HfZrO4 (space group Pc), Y on Zr's site next to Y on Zr's site, polar orthorhombic phase, Hf and Zr in alternate (001) planes, charge -1, spin 1/2, about C1 symmetry, nucleus: Zr with 7 O at 1.98 to 2.27 Å, 3.09 Å from the atom with the most spin; PBEsol on HSE06 geometries (remark: this charge is never the stable one; the isotropic part lacks core polarization); ⁹¹Zr anisotropic hyperfine coupling constant b (A∥ = a + 2b): -0.41 MHz